Calculated properties

r²SCAN+rVV10 gives Rb7O2I3 [Cmmm] a calculated direct gap Eg,dir with spin-orbit coupling included of 1.14 eV.

r²SCAN+rVV10 predicts that InIrSe3 [C2] has a calculated direct gap Eg,dir with spin-orbit coupling included of 0.45 eV.

r²SCAN+rVV10 predicts that BaF2INa [P4mm, #99] has a calculated direct gap Eg,dir with spin-orbit coupling included of 4.58 eV.

r²SCAN+rVV10 predicts that F2OTe [Pca21, #29] has a calculated direct gap Eg,dir with spin-orbit coupling included of 3.78 eV.

DFT (r2SCAN) gives O3RaTi [Pm-3m, #221] a calculated direct gap Eg,dir with spin-orbit coupling included of 1.85 eV.

DFT (r2SCAN) predicts that Hf4N6Sr [Cmcm, #63] has a calculated direct gap Eg,dir with spin-orbit coupling included of 0.88 eV.

DFT (r2SCAN) gives BiCa2O6Rh [P21/c, #14] a calculated direct gap Eg,dir with spin-orbit coupling included of 0.56 eV.

r²SCAN+rVV10 gives Br8K2Th [C2/m, #12] a calculated direct gap Eg,dir with spin-orbit coupling included of 2.36 eV.

r²SCAN+rVV10 predicts that CsAgSb2Cl8 [P-1] has a calculated direct gap Eg,dir with spin-orbit coupling included of 2.16 eV.

r²SCAN+rVV10 gives Br6CsHg2Na [R-3, #148] a calculated direct gap Eg,dir with spin-orbit coupling included of 2.49 eV.

r²SCAN+rVV10 predicts that BaGeHgS4 [Ama2, #40] has a calculated direct gap Eg,dir with spin-orbit coupling included of 2.25 eV.

DFT (r2SCAN) predicts that LaO8S2Tl [R-3m, #166] has a calculated direct gap Eg,dir with spin-orbit coupling included of 4.93 eV.

r²SCAN+rVV10 predicts that BiTe6Tl9 [I4/m, #87] has a calculated direct gap Eg,dir with spin-orbit coupling included of 0.51 eV.

DFT (r2SCAN) predicts that P3Pt2Sr [P21/c, #14] has a calculated direct gap Eg,dir with spin-orbit coupling included of 0.78 eV.

r²SCAN+rVV10 gives Br8Cs2HgPb3 [R3m, #160] a calculated direct gap Eg,dir with spin-orbit coupling included of 2.34 eV.

r²SCAN+rVV10 predicts that K2Hg2HfI6 [C2/m] has a calculated direct gap Eg,dir with spin-orbit coupling included of 1.79 eV.

r²SCAN+rVV10 gives KNaAuBi [P21/m] a calculated direct gap Eg,dir with spin-orbit coupling included of 0.73 eV.

r²SCAN+rVV10 predicts that BiHgInS4 [Imma] has a calculated direct gap Eg,dir with spin-orbit coupling included of 1.17 eV.

DFT (r2SCAN) predicts that Ac2O7Sn2 [Fd-3m, #227] has a calculated direct gap Eg,dir with spin-orbit coupling included of 2.92 eV.

r²SCAN+rVV10 gives BiCl6Na2Rb [R3, #146] a calculated direct gap Eg,dir with spin-orbit coupling included of 3.42 eV.

r²SCAN+rVV10 predicts that HgZrI2 [R3m] has a calculated direct gap Eg,dir with spin-orbit coupling included of 1.27 eV.

DFT (r2SCAN) predicts that Cs2F6Pb [P-3m1, #164] has a calculated direct gap Eg,dir with spin-orbit coupling included of 4.57 eV.

r²SCAN+rVV10 gives Ta3TeI7 [P63mc] a calculated direct gap Eg,dir with spin-orbit coupling included of 0.65 eV.

DFT (r2SCAN) predicts that RaTcH9 [P63/mmc] has a calculated direct gap Eg,dir with spin-orbit coupling included of 4.06 eV.

r²SCAN+rVV10 gives Br5HgRbTl2 [I4/mcm, #140] a calculated direct gap Eg,dir with spin-orbit coupling included of 1.97 eV.

DFT (r2SCAN) predicts that AgF6HfNa [P-31c, #163] has a calculated direct gap Eg,dir with spin-orbit coupling included of 3.59 eV.

r²SCAN+rVV10 predicts that TlPbYCl6 [P-31c] has a calculated direct gap Eg,dir with spin-orbit coupling included of 3.69 eV.

DFT (r2SCAN) predicts that F6InKTl2 [I4/m, #87] has a calculated direct gap Eg,dir with spin-orbit coupling included of 4.24 eV.

DFT (r2SCAN) predicts that KBiP4O12 [P21] has a calculated direct gap Eg,dir with spin-orbit coupling included of 4.41 eV.

r²SCAN+rVV10 gives Br6Cs2RbTl3 [C2/m, #12] a calculated direct gap Eg,dir with spin-orbit coupling included of 3.37 eV.

r²SCAN+rVV10 predicts that Cs2PbNb6Br18 [R-3] has a calculated direct gap Eg,dir with spin-orbit coupling included of 1.20 eV.

DFT (r2SCAN) gives N6Na3NpZr2 [C2/m, #12] a calculated direct gap Eg,dir with spin-orbit coupling included of 0.68 eV.